DFT results

r²SCAN predicts that the point defect O_i in α-quartz silicon dioxide in P3_221 (charge 0, C1 symmetry, atom: the defect's O, with 1 O and 1 Si as neighbours) has an O-O-Si angle of 97 deg.